amorphous SiO2 with 4.1×10¹⁴ OH/cm², reaction O-H* + HfCl4 → O-HfCl3* + HCl at a full inhibitor layer of 1,3-diisopropylimidazol-2-ylidene (bound by IiPr + H* → C9H17N2*; 0.7 per nm²), A = 1.45 nm² per cell; r2SCAN+rVV10 (remark: one patch of a glass that a learned potential made; the slab has a lower form); d(H–Cl) of the reacting pair at the TS: 1.38 Å; d(Hf–O) of the reacting pair at the TS: 2.07 Å; d(O–H) of the reacting pair at the TS: 1.54 Å; d(Hf–Cl) of the reacting pair at the TS: 3.00 Å